SCAN run on Sr3PbO4 (Pm-3m) finished: directional harmonic mean hole mass ⟨1/m_h*⟩⁻¹ = 0.176 m_0
r²SCAN run on LaMg2Si2 (#123), Pb_Si defect, 1 of 16 replaced finished: DOS near E_F (about ±0.4 eV) = 0.324 states/eV per atom
PET-OMat-S (machine-learned potential) run on AgSbTe (#12) finished: shear modulus (VRH average) = 12.96 GPa, E_Hill = 33.74 GPa, isotropic Poisson ratio (VRH) = 0.302, longitudinal wave velocity of the polycrystalline aggregate = 2.611 km s⁻¹, polycrystalline shear wave velocity = 1.391 km s⁻¹, Θ_D (elastic) = 149.7 K
DFT-LDA run on Ga2SeTe2 (Cc), P substituting for Se, 1 in 6 (remark: doubtful: it includes the strain energy of another functional's geometry) finished: substitutional energy = 1.70 eV
r²SCAN run on SnTi4PN2(11-20) (#187), film thickness 4.7 Å finished: mean nearest-neighbour (NN) spacing = 2.157 Å, vertical distance between the film's topmost and bottommost nuclei = 3.949 Å, minimum nearest-neighbour distance = 1.922 Å
GGA-PBEsol run on MgCaSrPAs (#36), neutral V_Sr defect, 60-atom simulation cell, with respect to the elemental phases finished: energy of formation = 4.77 eV
HISS run on α-thorium tetrachloride(100), film thickness 9.7 Å finished: VBM depth below vacuum = 9.79 eV
HSE run on Cu4AlGa2BS8 (C2) finished: mean Al–neighbor distance (4 nearest neighbors) = 2.233 Å, mean B–neighbor distance (4 nearest neighbors) = 1.963 Å
LDA+U run on VTiO4 (#44) finished: magnetization M = 0.17 μ_B/atom
SCAN+rVV10 run on wurtsalt ZrZnN2(11-20), film thickness 9.8 Å finished: VBM depth below vacuum = 4.57 eV
HSE run on Rh3Ru(111) (#221), film thickness 8.7 Å (remark: doubtful: it includes the strain energy of another functional's geometry) finished: surface energy σ = 2.41 J/m²
r²SCAN run on Ga2AsSb (I-42d), (110) surface, 6.3 Å film finished: VBM depth below vacuum = 4.98 eV
MS1 run on ZnPdMgBa (#160), Cd_Mg defect, 1 of 8 replaced (remark: doubtful: it includes the strain energy of another functional's geometry) finished: substitutional energy = 0.05 eV
MS0 run on Al4Ga2InSc3N10 (#5) finished: CBM effective mass = 0.34 m_0
HISS run on Ag2In (P-62m), Al substituting for In (site 1 of 2), 1 in 9 (remark: doubtful: the k-mesh, or the interpolation on it, may be too coarse) finished: DOS near E_F (about ±0.4 eV) = 0.253 states/eV per atom
GGA-PBEsol run on V6GeSb (Pm-3), P substituting for Sb, 1 in 4 finished: DOS near E_F (about ±0.4 eV) = 1.108 states/eV per atom
GGA-PBEsol run on YFeB (P4/nmm), (100) surface, 5.3 Å film finished: DOS near E_F (about ±0.2 eV) = 0.702 states/eV per atom, largest local spin magnetic moment μ_spin = 0.009 μB, degree of spin polarisation around E_F = 0.04 %
HSE run on Cu4Ag4PO5 (#5), dopants far apart (remark: doubtful: the cells may be in different spin or electronic states, so their differences needn't come from the stated change) finished: DOS near E_F (about ±0.4 eV) = 0.190 states/eV per atom
HSE run on GeSi3C (#160), Ga_Si defect (site 3 of 6), 1 of 18 replaced finished: DOS near E_F (about ±0.4 eV) = 0.071 states/eV per atom
GGA-PBEsol run on D022 Pt3V, Li_Pt defect (site 2 of 2), 1 of 24 replaced finished: DOS near E_F (about ±0.4 eV) = 0.922 states/eV per atom, degree of spin polarisation around E_F = 11.02 %, net spin magnetisation per cell = 2.216 μB, largest local spin magnetic moment μ_spin = 0.324 μB
PBEsol+D3(BJ) run on beta-NaFeO2-type magnesium silicon nitride, Se_N defect (site 2 of 2), 12.5% Se doping finished: net spin magnetisation per cell = 0.982 μB, largest local spin magnetic moment μ_spin = 0.137 μB
PET-OMat-S (machine-learned potential) run on SrPdSi (P213), (001) surface, 6.5 Å film finished: surface energy σ = 0.85 J/m²
PET-OMat-S (machine-learned potential) run on GeSi5C5Sn (Pm), Sb substituting for Sn, 1 in 4 finished: substitutional energy = 1.07 eV
MS0 run on Bi2Ba5O2(001) (#12), film thickness 15.5 Å (remark: doubtful: it includes the strain energy of another functional's geometry) finished: surface energy σ = 0.43 J/m²